Computed values

At the GGA-PBE level, HfZrO$_4$ (No. 11) (+4.5% [100]/[010] shear strain) shows a calculated band gap of 4.21 eV.
At the r²SCAN level, B-Ta$_2$O$_5$ (No. 15) ((010) biaxial strain, ε = +1.5%) shows a calculated band gap of 3.44 eV. Experiment gives unstrained Ta2O5 (phase not stated) a band gap of 4.0 eV.
At the HSE06@PBE level, MgZnGaAl$_3$O$_8$ (No. 160) ((0001) biaxial strain, ε = +0.8%) shows a calculated band gap of 5.70 eV.
At the LAK level, Sr$_2$TaSnO$_6$ (No. 123) (under 4.5 GPa pressure) shows a calculated band gap of 0.00 eV.
At the LDA level, cubic LaCuO$_3$ (initial space group P4/mmm) shows a calculated band gap of 0.00 eV.
At the GW (G0W0@LDA) level, rock-salt BaS (No. 225) (under 2 GPa pressure) shows a calculated band gap of 3.56 eV. In experiments on BaS (rock salt, Fm-3m) at ambient pressure, the band gap is 3.78 eV (indirect).
According to GW (G0W0@PBE), TiSnS4 (I-4) (+3% uniaxial strain along [001]) has a calculated band gap of 2.03 eV.
According to GFN1-xTB (tight binding), WS$_2$ (No. 194) ((0001) biaxial strain, ε = +1.2%) has a calculated band gap of 1.59 eV. In the lab, unstrained WS2 (P63/mmc) shows a band gap of 1.35 eV (indirect).